First-principles data

| formula | symmetry | theory | average volume per atom [Å³ per atom] |
|---|---|---|---|
| Sn3SeTe2 | C2/c | DFT-r2SCAN | 30.7 |